Q: What does PBEsol with a finer k-mesh on r2SCAN+rVV10 geometries give for a (001)-oriented SrIrO3/P4mm-KNbO3/SrIrO3 heterostructure with SrO-terminated electrodes under short-circuit boundary conditions (17 cation planes thick, ending in NbO2, cubic perovskite SrIrO3 strained to fit the film, abrupt single-domain model) (remark: the same calculation in r2SCAN+rVV10 missed its lab check; sensitive to the k-mesh; carriers spilled into the film in r2SCAN+rVV10, so barriers and fields reflect a pinned band edge, not the interface; includes any change in the interface's bonding)?
A: The Φ_n(P away from electrode) − Φ_n(P toward electrode) is 0.48 eV.